Formula; Case; Theory; Remark; FS segregation energy with the solute in its most stable site on either fracture surface, substitutional site in bulk Cu as zero (negative = bound) [eV]
P impurity at the Σ5 (210)[001] symmetric tilt grain boundary in face-centered cubic Cu; one solute atom per 0.86 nm²; r2SCAN; not checked against measurements; -1.60